Simulation summary

PBEsol on rescaled r2SCAN geometries run on TiC [Fm-3m], P interstitial defect, host C forced off its site and replaced there by P, exposed to 1 bar P2 gas, compound formation suppressed (remark: not checked against measurements; the lowest interstitial has a host atom off its site, which may take a high barrier to reach; in the undisturbed crystal it would dissolve less, bind to vacancies more strongly and perhaps move faster) finished: common logarithm of the equilibrium P-to-host atom ratio in solid solution at 100 °C = -40.2, common logarithm of the equilibrium P-to-host atom ratio in solid solution at 400 °C = -24.1, common logarithm of the equilibrium P-to-host atom ratio in solid solution at 800 °C = -16.5
PBEsol on rescaled r2SCAN geometries run on TiSi [Pnma], P interstitial defect, at 1 bar P2, assuming no compound formation (remark: not checked against measurements) finished: common logarithm of the equilibrium P-to-host atom ratio in solid solution at 100 °C = -26.2, common logarithm of the equilibrium P-to-host atom ratio in solid solution at 400 °C = -16.8, common logarithm of the equilibrium P-to-host atom ratio in solid solution at 800 °C = -12.3
PBEsol on rescaled r2SCAN geometries run on Al [Fm-3m], P interstitial defect, PH3/H2 atmosphere at 1 bar per gas, in the absence of compound formation (remark: not checked against measurements) finished: common logarithm of the equilibrium P-to-host atom ratio in solid solution at 100 °C = -26.1, common logarithm of the equilibrium P-to-host atom ratio in solid solution at 400 °C = -13.7, common logarithm of the equilibrium P-to-host atom ratio in solid solution at 800 °C = -7.8
r²SCAN run on MoSi2 [I4/mmm], P interstitial defect, PH3/H2 atmosphere at 1 bar per gas, in the absence of compound formation (remark: not checked against measurements) finished: common logarithm of the equilibrium P-to-host atom ratio in solid solution at 100 °C = -75.7, common logarithm of the equilibrium P-to-host atom ratio in solid solution at 400 °C = -41.5, common logarithm of the equilibrium P-to-host atom ratio in solid solution at 800 °C = -25.5